the transition state of the gas-phase protolysis Ta(CH3O)3F2 + CH3OH → Ta(CH3O)4F + HF (singlet path) was studied in ωB97X-D3(BJ), where its length of the breaking Ta–F bond equals 2.87 Å, its breaking-bond Ta-F MBO equals 0.15, its length of the breaking H–O bond equals 1.55 Å, its breaking-bond H-O MBO equals 0.15, its d(Ta–O) of the forming bond equals 2.00 Å and its Mayer bond order of the forming Ta-O bond equals 0.81.
Within ωB97X-D3(BJ), the gas-phase protolysis TaClF4 + HCl → TaCl2F3 + HF is found to have a length of the reacting Ta–F bond in the first reactant of 1.85 Å, a MBO of the reacting Ta–F bond in reactant 1 of 1.08, a q(Ta) (Hirshfeld, reactant 1) of 0.93 e, a second reactant's reacting H–Cl bond length of 1.28 Å and a Mayer bond order (MBO) of the reactive H–Cl bond in the second reactant of 0.99.